First-principles data

Crystal; System; Functional; Remark; Saturation coverage, until sites run out or further molecules gain over 0.5 eV less than the first [molecules per nm²]
hydroxylated monoclinic ZrO2(-111), with 4.5 bridging OH per nm²; inhibitor layer of butanal (bound by butanal + H* → C4H9O*), 1.33 nm² cell; optB88-vdW//r2SCAN+rVV10; r2SCAN+rVV10 missed its lab check on layers' densities and losses; 3.0